First-principles data

LaPt2In3 (P6/mmm) | r²SCAN | principal component of the electric field gradient at the platinum site -4.86 ×10²¹ V/m² | platinum electric field gradient (EFG) asymmetry parameter 0.00
Au2Ge2PtSn2 (No. 12) | r²SCAN | principal component of the electric field gradient at the platinum site -13.9 ×10²¹ V/m² | platinum electric field gradient (EFG) asymmetry parameter 0.15 | principal component of the electric field gradient at the gold site 8.23 ×10²¹ V/m² | gold electric field gradient (EFG) asymmetry parameter 0.13 | size of the Au NMR quadrupolar coupling CQ 109 MHz | highest ν_NQR(Au) 54.6 MHz
C22H20F12HgN4P2 (P-1) | r2SCAN+rVV10 | principal component of the electric field gradient at the mercury site -102 ×10²¹ V/m² | mercury electric field gradient (EFG) asymmetry parameter 0.20 | size of the Hg NMR quadrupolar coupling CQ 952 MHz | highest ν_NQR(Hg) 479 MHz
Al7Au3Tm (No. 167) | r²SCAN | principal component of the electric field gradient at the gold site -5.97 ×10²¹ V/m² | gold electric field gradient (EFG) asymmetry parameter 0.83 | size of the Au NMR quadrupolar coupling CQ 78.9 MHz | highest ν_NQR(Au) 43.8 MHz
GaPtV4 (No. 36) | r²SCAN | principal component of the electric field gradient at the platinum site 22.9 ×10²¹ V/m² | platinum electric field gradient (EFG) asymmetry parameter 0.85
Au2Ca3Zn4 (No. 12) | r²SCAN | principal component of the electric field gradient at the gold site 25.7 ×10²¹ V/m² | gold electric field gradient (EFG) asymmetry parameter 0.04 | size of the Au NMR quadrupolar coupling CQ 340 MHz | highest ν_NQR(Au) 170 MHz
Ga4IrPdSr2 (No. 38) | r²SCAN | principal component of the electric field gradient at the iridium site 20.1 ×10²¹ V/m² | iridium electric field gradient (EFG) asymmetry parameter 0.22 | size of the Ir NMR quadrupolar coupling CQ 397 MHz | highest ν_NQR(Ir) 200 MHz
Ba2In2Sr (No. 164) | r²SCAN | principal component of the electric field gradient at the indium site -2.35 ×10²¹ V/m² | size of the In NMR quadrupolar coupling CQ 43.9 MHz | highest ν_NQR(In) 7.32 MHz
GePt5Si (No. 123) | r²SCAN | principal component of the electric field gradient at the silicon site 0.49 ×10²¹ V/m²
AuCuSSe3 (No. 11) | r²SCAN | principal component of the electric field gradient at the gold site 22.6 ×10²¹ V/m² | gold electric field gradient (EFG) asymmetry parameter 0.10
Cu2HgSe2SnTe2 (No. 42) | r2SCAN+rVV10 | principal component of the electric field gradient at the mercury site -3.54 ×10²¹ V/m² | mercury electric field gradient (EFG) asymmetry parameter 0.63
Ag9Au2Ba3 (No. 71) | r²SCAN | principal component of the electric field gradient at the gold site 18.5 ×10²¹ V/m² | gold electric field gradient (EFG) asymmetry parameter 0.14 | size of the Au NMR quadrupolar coupling CQ 244 MHz | highest ν_NQR(Au) 122 MHz
Ca2Ge4Pt3Rh (No. 115) | r²SCAN | principal component of the electric field gradient at the rhodium site -1.45 ×10²¹ V/m²
Au3HfMg2 (No. 123) | r²SCAN | principal component of the electric field gradient at the hafnium site 5.61 ×10²¹ V/m²
AuCa6In3 (No. 11) | r²SCAN | principal component of the electric field gradient at the gold site 12.1 ×10²¹ V/m² | gold electric field gradient (EFG) asymmetry parameter 0.23 | size of the Au NMR quadrupolar coupling CQ 160 MHz | highest ν_NQR(Au) 80.9 MHz
AuRhS2 (No. 15) | r²SCAN | principal component of the electric field gradient at the gold site -38.5 ×10²¹ V/m² | gold electric field gradient (EFG) asymmetry parameter 0.17 | size of the Au NMR quadrupolar coupling CQ 509 MHz | highest ν_NQR(Au) 256 MHz
HgS2O7 (P21/c) | r²SCAN | principal component of the electric field gradient at the mercury site -7.64 ×10²¹ V/m² | mercury electric field gradient (EFG) asymmetry parameter 0.31 | size of the Hg NMR quadrupolar coupling CQ 71.5 MHz | highest ν_NQR(Hg) 36.3 MHz
O8OsTc2 (No. 164) | r2SCAN+rVV10 | principal component of the electric field gradient at the osmium site -3.52 ×10²¹ V/m² | osmium electric field gradient (EFG) asymmetry parameter 0.00 | size of the Os NMR quadrupolar coupling CQ 73.2 MHz | highest ν_NQR(Os) 36.6 MHz
AuCu8Se6 (No. 148) | r²SCAN | principal component of the electric field gradient at the gold site -0.72 ×10²¹ V/m² | gold electric field gradient (EFG) asymmetry parameter 0.00 | size of the Au NMR quadrupolar coupling CQ 9.53 MHz | highest ν_NQR(Au) 4.76 MHz
Au3LaPt2 (No. 191) | r²SCAN | principal component of the electric field gradient at the platinum site -16.7 ×10²¹ V/m² | platinum electric field gradient (EFG) asymmetry parameter 0.00
CaIrSi2Zn (No. 119) | r²SCAN | principal component of the electric field gradient at the iridium site -12.1 ×10²¹ V/m² | iridium electric field gradient (EFG) asymmetry parameter 0.00
Ga4Pt2Zr3 (No. 12) | r²SCAN | principal component of the electric field gradient at the platinum site 9.61 ×10²¹ V/m² | platinum electric field gradient (EFG) asymmetry parameter 0.40
HgRuTh (No. 63) | r²SCAN | principal component of the electric field gradient at the thorium site -23.1 ×10²¹ V/m² | thorium electric field gradient (EFG) asymmetry parameter 0.40 | size of the Th NMR quadrupolar coupling CQ 1739 MHz | highest ν_NQR(Th) 507 MHz
B2CeIr2 (No. 70) | r²SCAN | principal component of the electric field gradient at the iridium site 21.8 ×10²¹ V/m² | iridium electric field gradient (EFG) asymmetry parameter 0.52 | size of the Ir NMR quadrupolar coupling CQ 430 MHz | highest ν_NQR(Ir) 224 MHz
AuRh4Sb3Sr2 (No. 115) | r²SCAN | principal component of the electric field gradient at the gold site 4.44 ×10²¹ V/m² | gold electric field gradient (EFG) asymmetry parameter 0.00
Au2BaInSe4 (No. 23) | r2SCAN+rVV10 | principal component of the electric field gradient at the gold site -22.9 ×10²¹ V/m² | gold electric field gradient (EFG) asymmetry parameter 0.10
SrCaPtGa (Amm2) | r²SCAN | principal component of the electric field gradient at the platinum site 23.0 ×10²¹ V/m² | platinum electric field gradient (EFG) asymmetry parameter 0.67
Li3Pt4Ti (No. 139) | r²SCAN | principal component of the electric field gradient at the platinum site -6.83 ×10²¹ V/m² | platinum electric field gradient (EFG) asymmetry parameter 0.53
F9Hg2MgTl3 (No. 164) | r²SCAN | principal component of the electric field gradient at the magnesium site 0.018 ×10²¹ V/m² | size of the Mg NMR quadrupolar coupling CQ 0.087 MHz | highest ν_NQR(Mg) 0.026 MHz | principal component of the electric field gradient at the mercury site 1.70 ×10²¹ V/m² | mercury electric field gradient (EFG) asymmetry parameter 0.00
Fe2IrNi2 (No. 12) | r²SCAN | principal component of the electric field gradient at the iridium site -5.13 ×10²¹ V/m² | iridium electric field gradient (EFG) asymmetry parameter 0.54 | size of the Ir NMR quadrupolar coupling CQ 101 MHz | highest ν_NQR(Ir) 53.1 MHz
LaAuTe2 (Pbcm) | r2SCAN+rVV10 | principal component of the electric field gradient at the gold site 37.6 ×10²¹ V/m² | gold electric field gradient (EFG) asymmetry parameter 0.36
NiSr7 (No. 15) | r²SCAN | principal component of the electric field gradient at the nickel site -0.52 ×10²¹ V/m² | nickel electric field gradient (EFG) asymmetry parameter 0.46 | size of the Ni NMR quadrupolar coupling CQ 2.05 MHz | highest ν_NQR(Ni) 1.06 MHz